Task: estimate the r2SCAN+rVV10 result for the (110) surface of Mo2RhNi (Pmmm) (11.0 Å film).
Answer: E_vac − E_F 5.1 eV

Task: estimate the HSE06 result for the (11-20) surface plane of RbLaSe2 (R-3m) (4.4 Å thick).
Answer: computed band gap 3.5 eV

Q: What does HSE06+D3 give for a nanosheet of Pt3SeS5 (Cm) (2 layers thick)?
A: The computed direct band gap is 1.786 eV and the directionally averaged hole effective mass (harmonic mean) is 0.829 m_0.

Q: What does HSE06 give for Ta3Mo (P4/nmm)?
A: The computed band gap is 0.0 eV.

Task: estimate the r2SCAN result for a neutral vacant arsenic site (next to 1 B) in AlB6P5As2 (Cm) (simulation box of 42 atoms).
Answer: mean outward displacement of first-shell atoms from the defect site 0.086 Å and largest displacement of a host atom 0.377 Å

Q: What does mBEEF give for the (11-20) surface of Th2N2Se (P-3m1) (6.0 Å film)?
A: The EA is 2.5 eV.

Task: estimate the PBEsol result for the (10-10) surface plane of HfNiAl (P-62m) (17.7 Å thick).
Answer: DOS near E_F (about ±0.2 eV) 0.535 states/eV per atom

Q: What does HSE06 give for a film, in (010) orientation, of In5Ge (thickness ≈ 8 Å, Ga substituted for the outermost In)?
A: The computed band gap is 0.0 eV.

Task: estimate the PBEsol result for a lithium-on-zinc substitution (4-fold site) in Sr2Zn3InAl4 (C222) (sublattice concentration 1/9).
Answer: DOS near E_F (about ±0.4 eV) 0.330 states/eV per atom

Task: estimate the r2SCAN result for Ag2Al2SO3 (C2).
Answer: formation enthalpy -1.8 eV per atom

Q: What does PBEsol+DMFT give for Fe3Ni (Pm-3n)?
A: The largest long-lived d-shell local moment in the paramagnetic state is 1.979 μ_B and the maximum instantaneous local moment of a d shell is 2.466 μ_B.

Task: estimate the r2SCAN result for the (001) surface plane of VNiGe (P21/m) (13.4 Å thick).
Answer: specific surface energy 2.6 J m⁻²

Task: estimate the MACE-MPA-0 (machine-learned potential) result for a neutral vacant boron site (site 1 of 2) in Ca4SmB3O10 (Cm) (supercell size: 36 atoms, reference: pure elements).
Answer: ΔE_f 8.3 eV

Task: estimate the r2SCAN result for the (110) surface plane of MgNiN (P4/mmm) (13.2 Å thick) (remark: doubtful).
Answer: specific surface energy 0.9 J m⁻²

Q: What does PBEsol give for RuCo6Rh2 (Immm)?
A: The cell volume per atom is 11 A^3/atom.

Task: estimate the r2SCAN result for a neutral vacant selenium site (site 2 of 3) in Cd2SSe (Pm) (simulation box of 24 atoms).
Answer: mean outward displacement of first-shell atoms from the defect site -0.268 Å and largest displacement of a host atom 0.761 Å